Computed values

Compound, Case, Theory, Remark, Result
amorphous InGaZnO4 of low density (5.24 g/cm³), "H atom (neighbours Zn at 1.59 Å (which has 3 O), Zn at 1.71 Å (3 O); nearest O at 2.67 and 2.88 Å) at interstitial H (charge -1; as H on metal; nearest metals Zn at 1.6 Å, Zn at 1.7 Å, In at 3.3 Å, Zn at 3.4 Å and Zn at 3.4 Å)", r2SCAN, "such values missed their lab check, which had only other elements; a learned potential made the glass; usually not the lowest form at this charge", ²H quadrupolar coupling constant (C_Q) 0.079 MHz; asymmetry parameter of the nuclear quadrupole interaction 0.31
cyclo[CH2CH2CH2CH2CH] adsorbed on Si-terminated MnP-type RhSi(011) (axes b < a < c), -, rev-vdW-DF2, -, "d_min(C–Si), adsorbate C to surface Si 1.92 Å; longest C–C bond in the adsorbed species 1.56 Å"
isolated neutral Te–Lu diatomic system, "lowest electronic state found, head-on collision, vs. center-of-mass energy", scalar-relativistic ωB97M-V, not checked against measurements, distance of closest approach at 1 eV 2.045 Å; distance of closest approach at 3 eV 1.968 Å; distance of closest approach at 10 eV 1.797 Å; distance of closest approach at 30 eV 1.557 Å; distance of closest approach at 100 eV 1.253 Å; distance of closest approach at 300 eV 0.988 Å
reaction iPr-amd* + HI* → HiPr-amd* + I* on Cu(111), "HiPr-amd: N,N'-diisopropylacetamidine, iPr-amd: N,N'-diisopropylacetamidinate", harmonic transition-state theory on RPBE//rev-vdW-DF2, "probably too high; no saddle, as the path falls straight to the products", "log10 of the forward rate constant in s⁻¹ at 200 °C, per site at unit coverages 11.5; log10 of the forward rate constant in s⁻¹ at 300 °C, per site at unit coverages 11.7; log10 of the forward rate constant in s⁻¹ at 400 °C, per site at unit coverages 11.9; log10 kb (s⁻¹ per site, unit coverages) at 300 °C -3.6"
reaction 12/7 Ni2Si(s) + NiCp2(g) → 1/7 Ni31Si12(s) + 15/2 C(s) + 5/2 CH4(g), -, r2SCAN+rVV10//rev-vdW-DF2, "this method missed its lab check, putting depositions too far uphill", electronic contribution to the reaction energy -5.51 eV; reaction free energy at 200 °C with each gas at 1 bar -6.18 eV; reaction free energy at 300 °C with each gas at 1 bar -6.31 eV; reaction free energy at 400 °C with each gas at 1 bar -6.43 eV
bare (110) face of molybdenum, "reaction [C4H9O3P]H* + HfCl4 → [C4H9O3P]HfCl3* + HCl at a full inhibitor layer of butylphosphonic acid (bound by BuPO3H2 → PC4H10O3* + ½ H2; 5.9 per nm²), lateral cell area: 1.54 nm²", r2SCAN+rVV10, "not checked against measurements; from a constrained structure, not a true saddle", transition-state energy referenced to the reactants at infinite separation 4.20 eV; activation energy from the adsorbed state 4.57 eV
an isolated pair of neutral Ca and Co atoms, "lowest electronic state found, head-on collision, by centre-of-mass energy", scalar-relativistic Hartree-Fock, not checked against measurements, distance of closest approach at 10 eV 1.569 Å; distance of closest approach at 30 eV 1.199 Å; distance of closest approach at 100 eV 0.908 Å; distance of closest approach at 300 eV 0.697 Å; distance of closest approach at 1000 eV 0.504 Å; distance of closest approach at 3000 eV 0.3363 Å
a-In–Ga–Zn–O with cation ratio In:Ga:Zn = 5:1:6, "O atom (bonded to 1 In and 3 Zn; 3.51 Å from the defect) at an O vacancy holding one H (charge -1; as H on metal; the missing O was bonded to 1 In, 1 Ga and 2 Zn; nearest metals Zn at 1.9 Å, Ga at 1.9 Å, In at 2.2 Å, Zn at 2.3 Å and Zn at 3.4 Å)", LAK on r2SCAN geometries, "such values missed their lab check; a learned potential made the glass; it may ionize in a larger cell; metals trap two of the electrons, and in HSE06 such forms are almost never as stable as charge +1", oxygen-17 quadrupolar coupling C_Q -0.83 MHz
N3≡Si• dangling bond near the Si3N4/GaN polar-face interfaces, "1.0 Å into the amorphous Si3N4 from interface 2, the N face, (000-1), of GaN against Si3N4, total charge 0, reaction: Si-H + HF → Si-F + H2", r2SCAN, one path at one site in one model; not checked against measurements, "ΔEIS relative to a lone neutral passivated DB and HF gas -0.54 eV; transition-state energy relative to the isolated neutral passivated site and gas-phase HF 1.41 eV; relative energy of the final state (zero = neutral passivated site alone + HF gas) -0.37 eV; reaction energy referenced to isolated reactants, with the products fully separated -1.47 eV"
3C-SiC (space group F-43m) with 1.56% of the Si atoms replaced by Al (7.6×10²⁰ cm⁻³), "periodic dopants in charge state q = 0, undoped lattice parameters from r2SCAN, w/o SOC", r2SCAN, not checked against measurements, "v_doped/v_undoped (band velocity at the Fermi surface, supercell folding corrected) 0.91; unfolded spectral weight at the Fermi level 85 %; Al-projected weight of the band at EF 2.2 %; contribution of the replaced host atom to the band at the Fermi surface before doping 0.4 %"
"methylated amorphous SiO2 (a model of SiOCH), with 2.8 Si-CH3 and 1.4 OH per nm²", "reaction EtOH → OEt* + H* (by O-H scission, opening one of the surface's Si-O bonds; EtOH = ethanol), 1.45 nm² cell, gas at 10 Pa", transition-state theory on r2SCAN+rVV10, "this method missed its lab check on sticking probabilities; one patch of a glass that a learned potential made; the product can fall back, so it assumes a further step that takes 1 s; the slab may have a lower form", "log10 of the net rate per site in s⁻¹ at 150 °C, ignoring competing reactions -3.8; log10 of the net rate per site in s⁻¹ at 250 °C, ignoring competing reactions -5.6; log10 of the net rate per site in s⁻¹ at 350 °C, ignoring competing reactions -6.8; log10 of the net rate per site in s⁻¹ at 450 °C, ignoring competing reactions -7.6"
"breaking of the Ge-Sn bond in a cluster model of GeSn, GeH2(OH)-SnH3, on reaction with HF in the aqueous phase", "with 3 extra explicit water molecules and 1 M etchant, via an associative route", r2SCAN-D4/SMD//B3LYP-D4, this method missed its lab check, Gibbs free energy barrier at 25 °C (largest rise from the reactants or any preceding minimum) 100.8 kJ/mol; log10 of the per-bond transition state theory rate in s⁻¹ at 25 °C in 1 M etchant -4.9